DFT results

S$_2$Se$_2$SnV (P$\bar{3}$m1) / HSE06 hybrid DFT / maximum atom-resolved spin moment: 1.395 μB